Task: estimate the TASK result for a regular Si-Si bond with added 2 F near the interface of SiO2 on Si0.75Ge0.25(001) strained to Si (1.5 Å into the Si0.75Ge0.25 from interface 1) (remark: one site in one model; one charge is only metastable; includes a wider rearrangement of the stack; the same calculation in HSE06 missed its lab check).
Answer: (+2/+1) charge transition level above the VBM of Si0.75Ge0.25 -0.25 eV